Simulation summary

[scalar-relativistic r2SCAN] isolated neutral Tc–Pt diatomic system, lowest state found, impact parameter b = 0, vs. Ecm (remark: not checked against measurements; r2SCAN's free Tc atom has a configuration that isn't the lowest in CCSD(T); lacks spin-orbit coupling, which matters here): distance of closest approach (at 1 eV) = 1.787 Å, distance of closest approach (at 3 eV) = 1.730 Å, distance of closest approach (at 10 eV) = 1.603 Å, distance of closest approach (at 30 eV) = 1.414 Å, distance of closest approach (at 100 eV) = 1.182 Å
[scalar-relativistic CCSD(T)] isolated neutral Br–Zr diatomic system, lowest state found, impact parameter b = 0, vs. Ecm (remark: not checked against measurements): distance of closest approach (at 10 eV) = 1.652 Å, distance of closest approach (at 30 eV) = 1.438 Å, distance of closest approach (at 100 eV) = 1.149 Å, distance of closest approach (at 300 eV) = 0.879 Å, distance of closest approach (at 1000 eV) = 0.628 Å, distance of closest approach (at 3000 eV) = 0.4496 Å
[scalar-relativistic ωB97M-V] isolated neutral Ag–Cd diatomic system, lowest state found, impact parameter b = 0, vs. Ecm (remark: not checked against measurements): distance of closest approach (at 1 eV) = 2.167 Å, distance of closest approach (at 3 eV) = 1.996 Å, distance of closest approach (at 10 eV) = 1.754 Å, distance of closest approach (at 30 eV) = 1.509 Å, distance of closest approach (at 100 eV) = 1.225 Å, distance of closest approach (at 300 eV) = 0.961 Å
[scalar-relativistic ωB97M-V] isolated neutral O–K diatomic system, lowest state found, impact parameter b = 0, vs. Ecm (remark: not checked against measurements): distance of closest approach (at 1000 eV) = 0.3497 Å, distance of closest approach (at 3000 eV) = 0.2139 Å
[scalar-relativistic MP2] an isolated pair of neutral O and Bi atoms, lowest electronic state found, head-on collision, by centre-of-mass energy (remark: not checked against measurements; lacks spin-orbit coupling, which matters here): distance of closest approach (at 1 eV) = 1.524 Å, distance of closest approach (at 3 eV) = 1.474 Å, distance of closest approach (at 10 eV) = 1.362 Å, distance of closest approach (at 30 eV) = 1.198 Å, distance of closest approach (at 100 eV) = 0.962 Å
[scalar-relativistic ωB97M-V] isolated neutral Br–W diatomic system, lowest state found, impact parameter b = 0, vs. Ecm (remark: not checked against measurements): distance of closest approach (at 300 eV) = 0.919 Å, distance of closest approach (at 1000 eV) = 0.679 Å, distance of closest approach (at 3000 eV) = 0.503 Å
[scalar-relativistic ωB97M-V] isolated neutral C–Lu diatomic system, lowest state found, impact parameter b = 0, vs. Ecm (remark: not checked against measurements): distance of closest approach (at 1 eV) = 1.477 Å, distance of closest approach (at 3 eV) = 1.397 Å, distance of closest approach (at 10 eV) = 1.238 Å, distance of closest approach (at 30 eV) = 1.048 Å, distance of closest approach (at 100 eV) = 0.831 Å, distance of closest approach (at 300 eV) = 0.633 Å
[scalar-relativistic CCSD(T)] an isolated pair of neutral Kr and Nb atoms, lowest electronic state found, head-on collision, by centre-of-mass energy (remark: not checked against measurements): distance of closest approach (at 1000 eV) = 0.637 Å, distance of closest approach (at 3000 eV) = 0.458 Å
[scalar-relativistic Hartree-Fock] isolated neutral Pd–Tl diatomic system, lowest state found, impact parameter b = 0, vs. Ecm (remark: not checked against measurements; lacks spin-orbit coupling, which matters here): distance of closest approach (at 1 eV) = 2.175 Å, distance of closest approach (at 3 eV) = 2.023 Å, distance of closest approach (at 10 eV) = 1.797 Å, distance of closest approach (at 30 eV) = 1.558 Å, distance of closest approach (at 100 eV) = 1.270 Å, distance of closest approach (at 300 eV) = 1.008 Å
[scalar-relativistic ωB97M-V] isolated neutral Li–Ar diatomic system, lowest state found, impact parameter b = 0, vs. Ecm (remark: not checked against measurements): distance of closest approach (at 1 eV) = 1.842 Å, distance of closest approach (at 3 eV) = 1.548 Å, distance of closest approach (at 10 eV) = 1.246 Å, distance of closest approach (at 30 eV) = 0.960 Å, distance of closest approach (at 100 eV) = 0.624 Å, distance of closest approach (at 300 eV) = 0.4128 Å
[scalar-relativistic Hartree-Fock] isolated neutral Mg–La diatomic system, lowest state found, impact parameter b = 0, vs. Ecm (remark: not checked against measurements): distance of closest approach (at 1 eV) = 2.567 Å, distance of closest approach (at 3 eV) = 2.231 Å, distance of closest approach (at 10 eV) = 1.801 Å, distance of closest approach (at 30 eV) = 1.451 Å, distance of closest approach (at 100 eV) = 1.069 Å, distance of closest approach (at 300 eV) = 0.785 Å
[scalar-relativistic CCSD(T)] an isolated pair of neutral B and N atoms, lowest electronic state found, head-on collision, by centre-of-mass energy (remark: not checked against measurements): distance of closest approach (at 3000 eV) = 0.0970 Å
[scalar-relativistic PBE0] isolated neutral Be–Ni diatomic system, lowest state found, impact parameter b = 0, vs. Ecm (remark: not checked against measurements): distance of closest approach (at 1 eV) = 1.381 Å, distance of closest approach (at 3 eV) = 1.262 Å, distance of closest approach (at 10 eV) = 1.067 Å, distance of closest approach (at 30 eV) = 0.865 Å, distance of closest approach (at 100 eV) = 0.654 Å, distance of closest approach (at 300 eV) = 0.4658 Å
[scalar-relativistic PBE0] isolated neutral Ir–Bi diatomic system, lowest state found, impact parameter b = 0, vs. Ecm (remark: not checked against measurements): distance of closest approach (at 300 eV) = 1.056 Å, distance of closest approach (at 1000 eV) = 0.801 Å, distance of closest approach (at 3000 eV) = 0.601 Å
[scalar-relativistic r2SCAN] isolated neutral W–Au diatomic system, lowest state found, impact parameter b = 0, vs. Ecm (remark: not checked against measurements): distance of closest approach (at 1000 eV) = 0.774 Å, distance of closest approach (at 3000 eV) = 0.586 Å
[scalar-relativistic PBE0] isolated neutral Zr–Ru diatomic system, lowest state found, impact parameter b = 0, vs. Ecm (remark: not checked against measurements): distance of closest approach (at 1 eV) = 1.590 Å, distance of closest approach (at 3 eV) = 1.551 Å, distance of closest approach (at 10 eV) = 1.459 Å, distance of closest approach (at 30 eV) = 1.315 Å, distance of closest approach (at 100 eV) = 1.107 Å, distance of closest approach (at 300 eV) = 0.901 Å
[scalar-relativistic Hartree-Fock] isolated neutral O–Pt diatomic system, lowest state found, impact parameter b = 0, vs. Ecm (remark: not checked against measurements): distance of closest approach (at 300 eV) = 0.689 Å, distance of closest approach (at 1000 eV) = 0.490 Å, distance of closest approach (at 3000 eV) = 0.3317 Å
[scalar-relativistic ωB97M-V] isolated neutral K–Hg diatomic system, lowest state found, impact parameter b = 0, vs. Ecm (remark: not checked against measurements): distance of closest approach (at 1000 eV) = 0.632 Å, distance of closest approach (at 3000 eV) = 0.4443 Å
[scalar-relativistic Hartree-Fock] isolated neutral Tl–Bi diatomic system, lowest state found, impact parameter b = 0, vs. Ecm (remark: not checked against measurements): distance of closest approach (at 300 eV) = 1.092 Å, distance of closest approach (at 1000 eV) = 0.826 Å, distance of closest approach (at 3000 eV) = 0.615 Å
[scalar-relativistic PBE0] an isolated pair of neutral Ca and Bi atoms, lowest electronic state found, head-on collision, by centre-of-mass energy (remark: not checked against measurements): distance of closest approach (at 300 eV) = 0.903 Å, distance of closest approach (at 1000 eV) = 0.649 Å, distance of closest approach (at 3000 eV) = 0.4561 Å
[scalar-relativistic r2SCAN] isolated neutral Cu–Bi diatomic system, lowest state found, impact parameter b = 0, vs. Ecm (remark: not checked against measurements; lacks spin-orbit coupling, which matters here): distance of closest approach (at 1 eV) = 1.898 Å, distance of closest approach (at 3 eV) = 1.804 Å, distance of closest approach (at 10 eV) = 1.624 Å, distance of closest approach (at 30 eV) = 1.408 Å, distance of closest approach (at 100 eV) = 1.149 Å
[scalar-relativistic ωB97M-V] isolated neutral N–Ge diatomic system, lowest state found, impact parameter b = 0, vs. Ecm (remark: not checked against measurements): distance of closest approach (at 1000 eV) = 0.3838 Å, distance of closest approach (at 3000 eV) = 0.2392 Å
[scalar-relativistic PBE0] isolated neutral Al–Ti diatomic system, lowest state found, impact parameter b = 0, vs. Ecm (remark: not checked against measurements): distance of closest approach (at 1 eV) = 1.893 Å, distance of closest approach (at 3 eV) = 1.742 Å, distance of closest approach (at 10 eV) = 1.457 Å, distance of closest approach (at 30 eV) = 1.193 Å, distance of closest approach (at 100 eV) = 0.919 Å, distance of closest approach (at 300 eV) = 0.649 Å
[scalar-relativistic CCSD(T)] isolated neutral Y–Pd diatomic system, lowest state found, impact parameter b = 0, vs. Ecm (remark: not checked against measurements): distance of closest approach (at 1 eV) = 1.781 Å, distance of closest approach (at 3 eV) = 1.711 Å, distance of closest approach (at 10 eV) = 1.567 Å, distance of closest approach (at 30 eV) = 1.376 Å, distance of closest approach (at 100 eV) = 1.132 Å, distance of closest approach (at 300 eV) = 0.911 Å